r2SCAN gives BaTmFe4O7 (space group P21) a magnetic ordering temperature in the mean-field approximation with 4f moments omitted of 366 K.
r2SCAN gives GaFeNd3Se7 (space group P63) a magnetic ordering temperature in the mean-field approximation with 4f moments omitted of 202 K and a Curie-Weiss temperature Θ_CW (4f moments not included) of -208 K.